Q: What does r²SCAN+U give for manganese metavanadate (C2/c, No. 15) (at 600 K)?
A: The frequency at 50% cumulative lattice thermal conductivity for 100 nm grains is 104 cm-1 and the frequency at 90% cumulative lattice thermal conductivity for 100 nm grains is 757 cm-1.

Task: estimate the DFT-r2SCAN result for MgSiP2 (Pna21) (at 600 K).
Answer: frequency at 50% cumulative lattice thermal conductivity for 100 nm grains 89 cm-1 and frequency at 90% cumulative lattice thermal conductivity for 100 nm grains 231 cm-1

Q: What does DFT-r2SCAN give for Mg$_2$HfZrN$_4$ (P2/m, No. 10) (at 300 K)?
A: The frequency at 50% cumulative lattice thermal conductivity for 100 nm grains is 138 cm-1 and the frequency at 90% cumulative lattice thermal conductivity for 100 nm grains is 392 cm-1.

Q: What does DFT-r2SCAN give for SrLa$_2$Ta$_2$N$_6$ (I4/mmm, No. 139) (at 300 K)?
A: The frequency at 50% cumulative lattice thermal conductivity for 100 nm grains is 96 cm-1 and the frequency at 90% cumulative lattice thermal conductivity for 100 nm grains is 407 cm-1.

Q: What does DFT-r2SCAN give for huntite-type yttrium aluminum borate (at 300 K)?
A: The frequency at 50% cumulative lattice thermal conductivity for 100 nm grains is 145 cm-1 and the frequency at 90% cumulative lattice thermal conductivity for 100 nm grains is 328 cm-1.

Task: estimate the DFT-r2SCAN result for CaAlAsO (P6$_3$mc, No. 186) (at 600 K).
Answer: frequency at 50% cumulative lattice thermal conductivity for 100 nm grains 94 cm-1 and frequency at 90% cumulative lattice thermal conductivity for 100 nm grains 186 cm-1

Q: What does r²SCAN+rVV10 give for Cd$_2$SeS (I-42d, No. 122) (at 300 K)?
A: The frequency at 50% cumulative lattice thermal conductivity for 100 nm grains is 35 cm-1 and the frequency at 90% cumulative lattice thermal conductivity for 100 nm grains is 92 cm-1.

Q: What does r²SCAN+rVV10 give for CsDyCdTe$_3$ (Cmcm, No. 63) (at 300 K)?
A: The frequency at 50% cumulative lattice thermal conductivity for 100 nm grains is 34 cm-1 and the frequency at 90% cumulative lattice thermal conductivity for 100 nm grains is 86 cm-1.

Q: What does r²SCAN+U give for rhombohedral FeF3 (R-3c) (at 600 K)?
A: The frequency at 50% cumulative lattice thermal conductivity for 100 nm grains is 93 cm-1 and the frequency at 90% cumulative lattice thermal conductivity for 100 nm grains is 342 cm-1.

Q: What does r²SCAN+rVV10 give for SnSiO3 (R-3) (at 600 K)?
A: The frequency at 50% cumulative lattice thermal conductivity for 100 nm grains is 79 cm-1 and the frequency at 90% cumulative lattice thermal conductivity for 100 nm grains is 440 cm-1.

Q: What does r²SCAN+rVV10 give for Sr$_6$SeS$_5$ (C2/m, No. 12) (at 600 K)?
A: The frequency at 50% cumulative lattice thermal conductivity for 100 nm grains is 69 cm-1 and the frequency at 90% cumulative lattice thermal conductivity for 100 nm grains is 131 cm-1.

Q: What does r²SCAN+rVV10 give for In2Ga3As3S3 (Pmm2) (at 600 K)?
A: The frequency at 50% cumulative lattice thermal conductivity for 100 nm grains is 58 cm-1 and the frequency at 90% cumulative lattice thermal conductivity for 100 nm grains is 146 cm-1.

Task: estimate the r²SCAN+U result for CaFeGaO4 (Cmcm) (at 300 K).
Answer: frequency at 50% cumulative lattice thermal conductivity for 100 nm grains 109 cm-1 and frequency at 90% cumulative lattice thermal conductivity for 100 nm grains 248 cm-1

Q: What does DFT-r2SCAN give for Ruddlesden-Popper SrLa$_2$Al$_2$O$_7$ (at 300 K)?
A: The frequency at 50% cumulative lattice thermal conductivity for 100 nm grains is 133 cm-1 and the frequency at 90% cumulative lattice thermal conductivity for 100 nm grains is 448 cm-1.

Q: What does r²SCAN+rVV10 give for Hg$_2$Ge$_2$As$_3$P (C2, No. 5) (at 600 K)?
A: The frequency at 50% cumulative lattice thermal conductivity for 100 nm grains is 44 cm-1 and the frequency at 90% cumulative lattice thermal conductivity for 100 nm grains is 119 cm-1.

Task: estimate the r²SCAN+U result for Ca2NiTe4O10Cl2 (P-1) (at 300 K).
Answer: frequency at 50% cumulative lattice thermal conductivity for 100 nm grains 55 cm-1 and frequency at 90% cumulative lattice thermal conductivity for 100 nm grains 307 cm-1

Task: estimate the DFT-r2SCAN result for Mg$_2$InTaO$_6$ (R3, No. 146) (at 600 K).
Answer: frequency at 50% cumulative lattice thermal conductivity for 100 nm grains 79 cm-1 and frequency at 90% cumulative lattice thermal conductivity for 100 nm grains 161 cm-1

Q: What does DFT-r2SCAN give for Sr$_2$GdBiO$_6$ (P2$_1$/c, No. 14) (at 600 K)?
A: The frequency at 50% cumulative lattice thermal conductivity for 100 nm grains is 58 cm-1 and the frequency at 90% cumulative lattice thermal conductivity for 100 nm grains is 187 cm-1.

Q: What does r²SCAN+rVV10 give for AlGeTe3 (P-31m) (at 300 K)?
A: The frequency at 50% cumulative lattice thermal conductivity for 100 nm grains is 43 cm-1 and the frequency at 90% cumulative lattice thermal conductivity for 100 nm grains is 81 cm-1.

Task: estimate the r²SCAN+rVV10 result for scandium thiophosphate (P-1, No. 2) (at 600 K).
Answer: frequency at 50% cumulative lattice thermal conductivity for 100 nm grains 50 cm-1 and frequency at 90% cumulative lattice thermal conductivity for 100 nm grains 150 cm-1

Task: estimate the DFT-r2SCAN result for CuCrGeS$_4$ (Imma, No. 74) (at 600 K).
Answer: frequency at 50% cumulative lattice thermal conductivity for 100 nm grains 64 cm-1 and frequency at 90% cumulative lattice thermal conductivity for 100 nm grains 163 cm-1

Task: estimate the DFT-r2SCAN result for samarium tantalate (P2/c, No. 13) (at 300 K).
Answer: frequency at 50% cumulative lattice thermal conductivity for 100 nm grains 85 cm-1 and frequency at 90% cumulative lattice thermal conductivity for 100 nm grains 348 cm-1

Task: estimate the DFT-r2SCAN result for Sr$_2$LaPtO$_6$ (P2$_1$/c, No. 14) (at 300 K).
Answer: frequency at 50% cumulative lattice thermal conductivity for 100 nm grains 58 cm-1 and frequency at 90% cumulative lattice thermal conductivity for 100 nm grains 150 cm-1

Task: estimate the DFT-r2SCAN result for Na3BiO4 (P2/c) (at 600 K).
Answer: frequency at 50% cumulative lattice thermal conductivity for 100 nm grains 59 cm-1 and frequency at 90% cumulative lattice thermal conductivity for 100 nm grains 381 cm-1

Task: estimate the r²SCAN+rVV10 result for Cs3Sr2UTe6 (C2/m) (at 300 K).
Answer: frequency at 50% cumulative lattice thermal conductivity for 100 nm grains 32 cm-1 and frequency at 90% cumulative lattice thermal conductivity for 100 nm grains 72 cm-1

Task: estimate the r²SCAN+rVV10 result for Zn$_2$Sn$_2$SbAs$_3$ (C2, No. 5) (at 600 K).
Answer: frequency at 50% cumulative lattice thermal conductivity for 100 nm grains 49 cm-1 and frequency at 90% cumulative lattice thermal conductivity for 100 nm grains 109 cm-1

Q: What does DFT-r2SCAN give for HP-KB3O5 (C2/c) (at 300 K)?
A: The frequency at 50% cumulative lattice thermal conductivity for 100 nm grains is 182 cm-1 and the frequency at 90% cumulative lattice thermal conductivity for 100 nm grains is 581 cm-1.

Q: What does DFT-r2SCAN give for CuV$_3$O$_8$ (P-1, No. 2) (at 600 K)?
A: The frequency at 50% cumulative lattice thermal conductivity for 100 nm grains is 80 cm-1 and the frequency at 90% cumulative lattice thermal conductivity for 100 nm grains is 311 cm-1.

Task: estimate the DFT-r2SCAN result for SrBi$_3$CuS$_6$ (Pmc2$_1$, No. 26) (at 300 K).
Answer: frequency at 50% cumulative lattice thermal conductivity for 100 nm grains 30 cm-1 and frequency at 90% cumulative lattice thermal conductivity for 100 nm grains 95 cm-1

Task: estimate the DFT-r2SCAN result for potassium electro-sodalite (K$_4$Al$_3$Si$_3$O$_{12}$) (at 300 K).
Answer: frequency at 50% cumulative lattice thermal conductivity for 100 nm grains 67 cm-1 and frequency at 90% cumulative lattice thermal conductivity for 100 nm grains 446 cm-1

Q: What does DFT-r2SCAN give for La2NTeF (I-4m2, No. 119) (absolute temperature 600 K)?
A: The frequency at 50% cumulative lattice thermal conductivity for 100 nm grains is 64 cm-1 and the frequency at 90% cumulative lattice thermal conductivity for 100 nm grains is 329 cm-1.

Task: estimate the DFT-r2SCAN result for Ca$_2$ZnO$_3$ (Cmc2$_1$, No. 36) (at 600 K).
Answer: frequency at 50% cumulative lattice thermal conductivity for 100 nm grains 89 cm-1 and frequency at 90% cumulative lattice thermal conductivity for 100 nm grains 223 cm-1